DFT results

formula & space group & functional & result \\
\hline
MgTl2S4 & R-3m & DFT (r2SCAN) & hole effective mass (harmonic mean over directions) 2.164 mₑ \\
monoclinic Ag₃AuTeSe & Cm & r2SCAN+D3(BJ) & hole effective mass (harmonic mean over directions) 0.339 mₑ; maximum zone-centre vibrational frequency of the computational cell 221.2 cm⁻¹ \\